Computed values

Sr-Hg-In compound SrHg₂In₂ [I4/mmm] | DFT-r2SCAN | net magnetic moment: 0.00 μB/atom
CsZnTaTe₄ (cesium zinc tantalum telluride) [I-4] | DFT-r2SCAN | electronic permittivity: 5.81 | lowest optical vibration: 27 cm⁻¹ | highest vibration at Γ, with the longitudinal shift: 232 cm⁻¹ | frequency of Cs with the other atoms held: 38 cm⁻¹